Simulation summary

formula; system; method; remark; forward barrier Ea,fwd, referenced to the adsorbed reactant [eV]
Si2H6* → SiH3SiH2* + H* step on Si-terminated Mo3Si(110) at a N(CH3)2 precoverage of 3.7 nm⁻²; in-plane cell area 1.35 nm²; RPBE//rev-vdW-DF2; "the layer rearranges into a higher form than its reference, and a lower one may exist; an adsorbate has partly split; an adsorbed state may be short-lived; the saddle has no imaginary mode on a rigid slab; the search may have missed a lower arrangement of the layer"; 0.18
reaction Rh(C2H4)2(Cp)* → Rh(cyclo[CCHCHCHCH])(C2H4)2* + H* on Rh(100); -; rev-vdW-DF2; "this method missed its lab check; an adsorbate's ring lies on the surface, and has nearly left its metal; the barrier may be far too high, as the path may not begin at the reactant's lowest pose"; 0.44
reaction SiH3CH3* → CH3* + SiH3* on Ni/Si-terminated NiSi(111) precovered with 1.9 (Cp) per nm²; in-plane cell area 1.54 nm²; r²SCAN+rVV10//rev-vdW-DF2; "the same calculation in rev-vdW-DF2 missed its lab check on clean surfaces' barriers; an adsorbed state may be short-lived; only an estimate, as no saddle converged"; 0.80
formation of ring-opened SiHN(C(CH3)(NCH3))(CH3)* from cyclo[C(CH3)N(CH3)SiHN(CH3)]* on Co(0001); -; rev-vdW-DF2; "this method missed its lab check; DFT didn't follow the whole path"; 0.24